{"formula": "amorphous InGaZnO_x (In/Ga/Zn molar ratio 2/1/2)", "case": "Zn atom (bonded to 5 O; 3.77 Å from the defect) at interstitial H (charge +1; as a hydroxyl; nearest metals In at 2.5 Å, Ga at 2.7 Å, In at 2.7 Å, In at 2.9 Å and Ga at 2.9 Å)", "xc": "LAK on r2SCAN geometries", "remark": "such values missed their lab check; a learned potential made the glass", "quadrupole coupling C_Q of ⁶⁷Zn [MHz]": 27.0}
{"formula": "amorphous InGaZnO_x (In/Ga/Zn molar ratio 1/1/2)", "case": "Zn atom (bonded to 3 O and 1 H; to 4 O without the defect; 1.84 Å from the defect) at an O vacancy holding two H (charge 0; as two H on metals; the missing O was bonded to 2 In and 2 Zn; nearest metals Zn at 2.1 Å, Zn at 2.2 Å, In at 2.2 Å, In at 2.5 Å and Zn at 3.5 Å)", "xc": "LAK on r2SCAN geometries", "remark": "such values missed their lab check; a learned potential made the glass", "quadrupole coupling C_Q of ⁶⁷Zn [MHz]": 35.4}
{"formula": "InGaZnO4 (amorphous, quench rate = 270 K/ps)", "case": "Zn atom (bonded to 4 O; to 5 O without the defect; 2.27 Å from the defect) at an O vacancy holding two H (charge +2; as one H on metal and a hydroxyl; the missing O was bonded to 1 In, 1 Ga and 2 Zn; nearest metals Ga at 1.8 Å, Zn at 2.1 Å, In at 2.3 Å, Zn at 2.5 Å and Zn at 3.3 Å)", "xc": "LAK on r2SCAN geometries", "remark": "such values missed their lab check; a learned potential made the glass", "quadrupole coupling C_Q of ⁶⁷Zn [MHz]": -24.2}
{"formula": "amorphous InGaZnO_x (In/Ga/Zn molar ratio 5/1/6)", "case": "Zn atom (bonded to 4 O; 3.37 Å from the defect) at interstitial H (charge +1; as a hydroxyl; nearest metals Zn at 2.4 Å, Zn at 2.5 Å, In at 2.5 Å, Zn at 2.5 Å and Ga at 2.6 Å)", "xc": "LAK on r2SCAN geometries", "remark": "such values missed their lab check; a learned potential made the glass", "quadrupole coupling C_Q of ⁶⁷Zn [MHz]": 14.1}
{"formula": "amorphous InGaZnO_x (In/Ga/Zn molar ratio 1/3/2)", "case": "Zn atom (bonded to 4 O; 2.50 Å from the defect) at interstitial H (charge -1; as a hydroxyl; nearest metals Ga at 2.4 Å, Zn at 2.5 Å, Zn at 2.5 Å, Zn at 2.7 Å and Ga at 2.7 Å)", "xc": "LAK on r2SCAN geometries", "remark": "such values missed their lab check; a learned potential made the glass; metals trap two of the electrons, and in HSE06 such forms are almost never as stable as charge +1; includes a lasting rearrangement of the glass", "quadrupole coupling C_Q of ⁶⁷Zn [MHz]": -18.5}
{"formula": "amorphous InGaZnO_x (In/Ga/Zn molar ratio 1/2/1)", "case": "Zn atom (bonded to 5 O; to 4 O without the defect; 3.90 Å from the defect) at an O vacancy holding one H (charge -1; as H on metal; the missing O was bonded to 1 In, 2 Ga and 1 Zn; nearest metals Zn at 1.8 Å, In at 2.2 Å, Ga at 2.4 Å, Ga at 3.1 Å and Zn at 3.4 Å)", "xc": "r2SCAN", "remark": "such values missed their lab check; a learned potential made the glass; it may ionize in a larger cell; metals trap two of the electrons, and in HSE06 such forms are almost never as stable as charge +1", "quadrupole coupling C_Q of ⁶⁷Zn [MHz]": 21.7, "field-gradient asymmetry η": 0.40}
{"formula": "amorphous In-Zn oxide (In:Zn = 1:3)", "case": "Zn atom (bonded to 3 O; to 4 O without the defect; 2.29 Å from the defect) at an O vacancy (charge 0; the missing O was bonded to 4 Zn; nearest metals Zn at 1.5 Å, Zn at 1.9 Å, Zn at 2.2 Å, Zn at 2.3 Å and Zn at 3.3 Å)", "xc": "r2SCAN", "remark": "such values missed their lab check; a learned potential made the glass; includes a lasting rearrangement of the glass", "quadrupole coupling C_Q of ⁶⁷Zn [MHz]": 45.7, "field-gradient asymmetry η": 0.10}
{"formula": "amorphous oxide of Ga and Zn in the atomic ratio 5:1", "case": "Zn atom (bonded to 5 O; 3.99 Å from the defect) at an O vacancy (charge +2; the missing O was bonded to 4 Ga; nearest metals Ga at 1.9 Å, Ga at 2.1 Å, Ga at 2.2 Å, Ga at 2.4 Å and Ga at 3.6 Å)", "xc": "HSE06 on r2SCAN geometries", "remark": "such values missed their lab check; a learned potential made the glass", "quadrupole coupling C_Q of ⁶⁷Zn [MHz]": 33.4}
{"formula": "amorphous oxide of Ga and Zn in the atomic ratio 1:2", "case": "Zn atom (bonded to 4 O; 3.38 Å from the defect) at interstitial H (charge -1; as a hydroxyl; nearest metals Ga at 2.3 Å, Zn at 2.3 Å, Zn at 2.4 Å, Zn at 2.6 Å and Zn at 2.7 Å)", "xc": "LAK on r2SCAN geometries", "remark": "such values missed their lab check; a learned potential made the glass; metals trap two of the electrons, and in HSE06 such forms are almost never as stable as charge +1; includes a lasting rearrangement of the glass", "quadrupole coupling C_Q of ⁶⁷Zn [MHz]": -20.1}
{"formula": "amorphous InGaZnO_x (In/Ga/Zn molar ratio 1/1/4)", "case": "Zn atom (bonded to 4 O; 3.92 Å from the defect) at interstitial H (charge -1; as H on metal; nearest metals In at 1.8 Å, In at 2.0 Å, Zn at 3.0 Å, Zn at 3.0 Å and Zn at 3.2 Å)", "xc": "LAK on r2SCAN geometries", "remark": "such values missed their lab check; a learned potential made the glass; usually not the lowest form at this charge; includes a lasting rearrangement of the glass", "quadrupole coupling C_Q of ⁶⁷Zn [MHz]": 25.4}
{"formula": "amorphous oxide of In and Zn in the atomic ratio 1:2", "case": "Zn atom (bonded to 4 O; 2.45 Å from the defect) at interstitial H (charge +1; as a hydroxyl; nearest metals Zn at 2.4 Å, Zn at 2.6 Å, Zn at 2.6 Å, In at 2.7 Å and Zn at 2.8 Å)", "xc": "HSE06 on r2SCAN geometries", "remark": "such values missed their lab check; a learned potential made the glass; the sign means little, as η is near 1", "quadrupole coupling C_Q of ⁶⁷Zn [MHz]": -22.3}
{"formula": "amorphous Ga-Zn oxide (Ga:Zn = 1:5)", "case": "Zn atom (bonded to 4 O at 1.86 to 2.06 Å), defect-free, quenched sample 2", "xc": "r2SCAN with semicore states", "remark": "such values missed their lab check; a learned potential made the glass", "quadrupole coupling C_Q of ⁶⁷Zn [MHz]": 27.4}
{"formula": "amorphous In-Ga-Zn oxide (In:Ga:Zn = 3:1:1)", "case": "Zn atom (bonded to 4 O at 1.88 to 2.02 Å), defect-free, quenched sample 3", "xc": "LAK on r2SCAN geometries", "remark": "such values missed their lab check; a learned potential made the glass", "quadrupole coupling C_Q of ⁶⁷Zn [MHz]": 20.7}
{"formula": "amorphous oxide of In and Zn in the atomic ratio 1:5", "case": "Zn atom (bonded to 5 O; 2.81 Å from the defect) (the higher in coupling of 2 such) at interstitial H (charge +1; as a hydroxyl; nearest metals Zn at 2.4 Å, In at 2.8 Å, Zn at 2.8 Å, Zn at 2.8 Å and In at 2.9 Å)", "xc": "r2SCAN", "remark": "such values missed their lab check; a learned potential made the glass; includes a lasting rearrangement of the glass", "quadrupole coupling C_Q of ⁶⁷Zn [MHz]": 11.1, "field-gradient asymmetry η": 0.87}
{"formula": "amorphous InGaZnO_x (In/Ga/Zn molar ratio 5/1/3)", "case": "Zn atom (bonded to 4 O; to 5 O without the defect; 3.89 Å from the defect) at an O vacancy holding two H (charge +2; as one H on metal and a hydroxyl; the missing O was bonded to 2 In and 1 Zn; nearest metals In at 2.0 Å, In at 2.1 Å, Zn at 2.3 Å, In at 3.2 Å and Zn at 3.3 Å)", "xc": "r2SCAN", "remark": "such values missed their lab check; a learned potential made the glass; the sign means little, as η is near 1", "quadrupole coupling C_Q of ⁶⁷Zn [MHz]": 20.0, "field-gradient asymmetry η": 0.91}
{"formula": "amorphous InGaZnO_x (In/Ga/Zn molar ratio 3/1/2)", "case": "Zn atom (bonded to 4 O; 3.00 Å from the defect) at interstitial H (charge +1; as a hydroxyl; nearest metals Zn at 2.3 Å, Zn at 2.4 Å, In at 2.6 Å, In at 2.6 Å and In at 2.8 Å)", "xc": "r2SCAN", "remark": "such values missed their lab check; a learned potential made the glass", "quadrupole coupling C_Q of ⁶⁷Zn [MHz]": 28.1, "field-gradient asymmetry η": 0.12}